Calculated properties

GGA-PBEsol predicts that an aluminum(001) slab (10.0-Å-thick slab) has a surface energy γ of 1.13 J m⁻². When Al (Fm-3m) is measured, the mean surface energy is 1.1 J/m² (300 K, approximate). revPBE predicts that a film with its surfaces parallel to the (001) planes of scandium nitride (ca. 11 Å thick, outermost scandium exchanged for aluminum) has an electron affinity of 4.93 eV. GGA-PBEsol gives a Ge2 Ir1 Ni1(100) slab in Pmn2₁ (3.6-Å-thick slab) a workfunction of 4.69 eV. HSE06@PBE predicts that a monoclinic zinc tungstate(001) slab (7.4-Å-thick slab) has a calculated direct band gap of 3.906 eV.